First-principles data

Si(110) with adsorbed H covering the rest of the surface, cell's unreacted Si-H bonds (9, held in place) around the step SiH2CH3* → SiH* + CH4(g) (at two bonded surface atoms (Si-SiH2CH3 and Si-H)), 1.3 nm² cell by PBEsol Born charges (remark: not checked against measurements; the product may have lower forms; rough, from few k-points) → total stretching-mode intensity IIR after the reaction step (surface-normal field) 49 km/mol
α-cristobalite SiO2(101) with 4.9 single silanols per nm², cell's unreacted O-H bonds (4, held in place) around the step O-H* + Mo(NtBu)2(NMe2)2 → O-Mo(NtBu)2(NMe2)* + HNMe2, 1.6 nm² cell by PBEsol Born charges (remark: not checked against measurements; rough, from few k-points) → integrated molar absorption coefficient summed over their IR stretching bands (before the step, field normal to the surface) 24 km/mol